Computed values

HSE predicts that a Cl–Be defect pair (Cl_C–Be_Si) in 4H-silicon carbide (minimum-energy configuration at every charge state) (remark: its two charges lie on unlike sites or axes; not checked against measurements) has an ε(+/0) − E_v of 2.54 eV, a pressure coefficient of the (+1/0) transition level relative to the valence band maximum of 8 meV/GPa and a d(E_C − E_T)/dp, +1/0 level of -6 meV/GPa.
DD-r2SCAN gives a vacancy–Sr defect pair (V_O–Sr_Hf) in baddeleyite-type hafnia (oxygen site having 3 hafnium neighbours, mean distance 2.08 Å, excess of spin-up over spin-down worth 0 μB at charge 0 and 1 μB at charge -1) an ε(0/-) − E_v of 4.78 eV and an E_c − ε(0/-) of 1.80 eV.
DD-RSH-CAM gives Mg-site Pb (Pb_Mg) in rutile magnesium fluoride (space group P4₂/mnm) (remark: spin-orbit coupling matters here, and is left out; the host's gap may be too wide) an ε(0/-) − E_v of 12.33 eV, an E_c − ε(0/-) of 1.88 eV, an ε(-/2-) − E_v of 13.11 eV and an E_c − ε(-/2-) of 1.11 eV.
r2SCAN with HSE06 band edges + a hydrogenic model with r2SCAN's band mass predicts that In-site Nb (Nb_In) in wurtzite indium nitride (remark: an unsure finite-size correction; less sure for a partly filled d or f shell; this method missed its lab check) has an ε(2+/+) − E_v of 0.66 eV, an E_c − ε(2+/+) of 0.02 eV, an ε(+/0) − E_v of 0.67 eV and an E_c − ε(+/0) of 0.01 eV.
r2SCAN+rVV10 predicts that Ni_W with adjacent adsorbed H in monolayer 2H-WS₂ without substrate (remark: such values missed their lab check) has an ε(-/2-) − E_v of 2.51 eV, an E_c − ε(-/2-) of -0.54 eV and an ε(-1/-2) vs. vacuum of -3.44 eV.
DD-r2SCAN predicts that a Ti–C defect pair (Ti_Si–C_Si) in beta-silicon nitride (space group P6₃/m) (spin-polarized, total moment 1 μB at charge state +1 and 0 μB at charge state 0, not the lowest-energy structure but a metastable one at charge state +1) has an ε(+/0) − E_v of 0.65 eV and an E_c − ε(+/0) of 6.30 eV.
r2SCAN with HSE06 band edges gives Fe at an interstitial site (Feᵢ) in ordered Hf₀.₅Zr₀.₅O₂ (space group P2₁) (chemically ordered alloy) (remark: a lower state may be missing; less sure for a partly filled d or f shell; the host's gap may be too narrow) an ε(4+/3+) − E_v of 1.21 eV, an E_c − ε(4+/3+) of 4.50 eV, an ε(3+/2+) − E_v of 2.20 eV, an E_c − ε(3+/2+) of 3.51 eV, an ε(2+/+) − E_v of 3.08 eV and an E_c − ε(2+/+) of 2.63 eV.
DD-r2SCAN predicts that a N–Hf defect pair (N_O–Hf_Al) in rhombohedral LAO (minimum-energy configuration at every charge state) (remark: not checked against measurements) has an ε(2+/0) − E_v of 1.77 eV.
DD-PBE0 on r2SCAN geometries gives Ni interstitial in a-TiSi₂O₆ (mean of per-cell minimum-energy sites) (remark: not checked against measurements; a learned potential made the glass) an ε(2+/+) − E_v of 4.25 eV.
HSE gives Ti-site Hg (Hg_Ti) in tetragonal STO (spin-polarized, total moment 1 μB at charge state +1 and 0 μB at charge state 0, not the lowest-energy structure but a metastable one at charge state +1) (remark: one charge is never the lowest (negative U); depends on the cell's size; may include a distortion of the host itself) an ε(+/0) − E_v of 1.06 eV and an E_c − ε(+/0) of 2.29 eV.
HISS predicts that Sn-site Cu (Cu_Sn) in rutile tin dioxide (spin-polarized, total moment 2 μB at charge state -1 and 1 μB at charge state -2) (remark: this method missed its lab check) has an ε(-/2-) − E_v of 2.61 eV and an E_c − ε(-/2-) of 1.44 eV.
HISS gives a vacancy–Ge defect pair (V_N–Ge_Al) in wurtzite aluminum nitride (space group P6₃mc) (spin-polarized, total moment 1 μB at charge state -1 and 0 μB at charge state -2, not the lowest-energy structure but a metastable one at charge state -2) (remark: one charge is never the lowest (negative U); this method missed its lab check) an ε(-/2-) − E_v of 5.81 eV and an E_c − ε(-/2-) of 0.81 eV.
dielectric-dependent range-separated hybrid r2SCAN gives S adatom on a freestanding 1T-phase PtSe₂ monolayer (remark: such values missed their lab check) an ε(0/-) − E_v of 2.65 eV, an E_c − ε(0/-) of -0.17 eV and an ε(0/-1) vs. vacuum of -3.80 eV.
As measured, Si (Fd-3m) has a defect level below the conduction band of 0.24 eV (for Ir, acceptor, substitutional, DLTS). HISS gives substitutional Ir (Ir_Si) in c-silicon (spin-polarized, total moment 1 μB at charge state 0 and 0 μB at charge state -1) (remark: this method missed its lab check) an ε(0/-) − E_v of 1.12 eV and an E_c − ε(0/-) of 0.30 eV.
HSEsol predicts that Al-site Sc (Sc_Al) in α-aluminum oxide (minimum-energy configuration at every charge state) (remark: not checked against measurements) has an ε(0/-) − E_v of 7.74 eV, a pressure coefficient of the (0/-1) transition level relative to the valence band maximum of 17 meV/GPa and a d(E_C − E_T)/dp, 0/-1 level of 33 meV/GPa.
r2SCAN with HSE06 band edges predicts that W-site Bi (Bi_W) in WO₃ (tungsten(VI) oxide) (space group P2₁/c) (remark: spin-orbit coupling matters here, and is left out; the host's gap is unsure; the carriers probably lie mostly on the host's atoms; this method missed its lab check) has an ε(3+/-) − E_v of 0.97 eV and an E_c − ε(3+/-) of 2.13 eV.
DD-RSH-CAM gives K on In's site in InAl3P4 (space group P-43m) (an ordered alloy) an ε(3+/+) − E_v of 0.31 eV, an E_c − ε(3+/+) of 2.24 eV, an ε(+/0) − E_v of 0.68 eV, an E_c − ε(+/0) of 1.87 eV, an ε(0/-) − E_v of 1.10 eV and an E_c − ε(0/-) of 1.44 eV.
HSE gives a vacancy–As defect pair (V_Ga–As_Ga) in zinc blende gallium arsenide (space group F-43m) (spin-polarized, total moment 0 μB at charge state -1 and 1 μB at charge state -2) an ε(-/2-) − E_v of 1.25 eV and an E_c − ε(-/2-) of 0.10 eV.
HSE gives an adjacent Hf-on-W and O-on-Se substitution pair in suspended monolayer 2H-WSe₂ (remark: depends on the cell's size; such values missed their lab check) an ε(+/0) − E_v of -0.15 eV, an E_c − ε(+/0) of 2.22 eV and an ε(+1/0) vs. vacuum of -5.62 eV.
r²SCAN predicts that In-site Rh (Rh_In) in ZB indium phosphide (spin-polarized, total moment 0 μB at charge state +2 and 1 μB at charge state +1) (remark: this method missed its lab check) has an ε(2+/+) − E_v of 0.07 eV and an E_c − ε(2+/+) of 0.96 eV.
DD-RSH-CAM predicts that interstitial Co in MgAl2O4 spinel (space group Fd-3m) (remark: a lower state may be missing; less sure for a partly filled d or f shell; a charge may not be stable; the host's gap may be too wide; this method missed its lab check) has an ε(+/0) − E_v of 8.72 eV, an E_c − ε(+/0) of 0.52 eV, an ε(0/-) − E_v of 8.92 eV and an E_c − ε(0/-) of 0.32 eV.
r²SCAN predicts that a F–Al defect pair (F_O–Al_Y) in C-type yttria (minimum-energy configuration at every charge state) (remark: its two charges lie on unlike sites or axes; not checked against measurements) has an ε(0/-) − E_v of 4.45 eV, a pressure coefficient of the (0/-1) transition level relative to the valence band maximum of 76 meV/GPa and a d(E_C − E_T)/dp, 0/-1 level of -48 meV/GPa.
DD-r2SCAN predicts that B-site Fe (Fe_B) in zinc blende boron arsenide (minimum-energy configuration at every charge state) (remark: the spin is unsure; not checked against measurements) has an ε(0/-) − E_v of 0.66 eV, a pressure coefficient of the (0/-1) transition level relative to the valence band maximum of -4 meV/GPa and a d(E_C − E_T)/dp, 0/-1 level of -2 meV/GPa.
r²SCAN gives Si-site Tc (Tc_Si) in zinc blende Si₀.₅Ge₀.₅ (atomically ordered alloy, global-minimum geometry for each charge state q) (remark: one charge would lose its carrier to a band; not checked against measurements) an ε(+/0) − E_v of -0.10 eV, a pressure coefficient of the (+1/0) transition level relative to the valence band maximum of -12 meV/GPa and a d(E_C − E_T)/dp, +1/0 level of -5 meV/GPa.
r2SCAN with HSE06 band edges predicts that Ce-site Rh (Rh_Ce) in ceria (cerium dioxide) (space group Fm-3m) (remark: less sure for a partly filled d or f shell; r2SCAN misplaces the host's 4f levels; the host's gap may be too narrow) has an ε(6+/5+) − E_v of 0.43 eV, an E_c − ε(6+/5+) of 3.20 eV, an ε(5+/4+) − E_v of 1.17 eV, an E_c − ε(5+/4+) of 2.46 eV, an ε(4+/+) − E_v of 1.20 eV and an E_c − ε(4+/+) of 2.43 eV.
HSE predicts that Al-site Sr (Sr_Al) in luzonite-type Ga₀.₇₅Al₀.₂₅As (chemically ordered alloy) (remark: not converged with the cell's size; a lower state may be missing; a charge may not be stable; not checked against measurements) has an ε(+/0) − E_v of 0.04 eV and an E_c − ε(+/0) of 1.63 eV.
HSE predicts that Ni on Al's site in zinc-blende AlAs (space group F-43m) (in its lowest form at each charge) (remark: not checked against measurements) has an ε(0/-) − E_v of 0.46 eV, a pressure coefficient of the (0/-1) transition level relative to the valence band maximum of 20 meV/GPa and a d(E_C − E_T)/dp, 0/-1 level of -41 meV/GPa.
DD-r2SCAN predicts that a B antisite on the N site (B_N) in hexagonal boron nitride (spin-polarized, total moment 1 μB at charge state +1 and 0 μB at charge state 0) has an ε(+/0) − E_v of 1.05 eV and an E_c − ε(+/0) of 5.69 eV.
HISS gives Sc-site Al (Al_Sc) in bixbyite scandia (Sc site in a shell of 6 O, mean radius 2.12 Å, charge states +1 and 0 with net moments of 1 μB and 0 μB respectively, the +1 state being metastable) (remark: the host itself traps this carrier about as well; this method missed its lab check) an ε(+/0) − E_v of 0.84 eV and an E_c − ε(+/0) of 5.81 eV.
dielectric-dependent range-separated hybrid r2SCAN gives an adatom of B on free-standing monolayer 2H-MoTe2 (remark: the same atoms are lower as another defect; such values missed their lab check) an ε(+/0) − E_v of 0.93 eV, an E_c − ε(+/0) of 0.97 eV, an ε(+1/0) vs. vacuum of -4.47 eV, an ε(0/-) − E_v of 1.60 eV, an E_c − ε(0/-) of 0.30 eV and an ε(0/-1) vs. vacuum of -3.80 eV.
HSE predicts that Fe at an interstitial site (Feᵢ) in Si₂CN₄ (silicon carbodiimide nitride) (space group Aea2) (remark: a lower state may be missing; less sure for a partly filled d or f shell; the carriers may be the host's own; a charge may not be stable; the host's gap may be too narrow; this method missed its lab check) has an ε(-/2-) − E_v of 4.62 eV and an E_c − ε(-/2-) of 1.16 eV.
r2SCAN with HSE06 band edges predicts that Pb-site Gd (Gd_Pb) in orthorhombic perovskite PZO (space group Pbam) (Wyckoff letter h, multiplicity 4, 8-fold coordinated by O, mean bond length 2.73 Å) (remark: the host's gap is unsure; the carriers probably lie mostly on the host's atoms; the carriers may be the host's own; this method missed its lab check; 4f levels left out) has an ε(+/-) − E_v of 3.59 eV and an E_c − ε(+/-) of 0.27 eV.